According to optB88-vdW//rev-vdW-DF2, the dissociation of adsorbed H2O into adsorbed OH and H on Rh(111) with 1.9 preadsorbed Cp ligands per nm² (lateral cell area: 1.57 nm²) (remark: the same calculation in rev-vdW-DF2 missed its lab check on clean surfaces' barriers) has a transition-state energy relative to the adsorbed reactant of 0.81 eV, an activation barrier for the back reaction starting from separately adsorbed products of 0.85 eV and a transition-state level on the energy profile, with the gas-phase reactant as zero of 0.35 eV.
According to LC-ωPBE-D3(BJ)/SMD//B3LYP-D4, the oxidation of the Si–Ge bond in the SiGe cluster model Si(GeH3)(OH)2-GeH3 by H2O2 in aqueous solution (1 explicit waters beyond the reactants, c(etchant) = 1 mol/L, multistep oxidation) (remark: this method missed its lab check; ωB97M-V's barriers for Ge and SiGe are far above those from measured etch rates) has a Δ‡G at 25 °C (greatest increase from the reactants or any preceding local minimum) of 116.5 kJ/mol and a log10 of the pseudo-first-order Eyring rate constant per bond in s⁻¹ at 25 °C and 1 mol/L etchant of -7.6.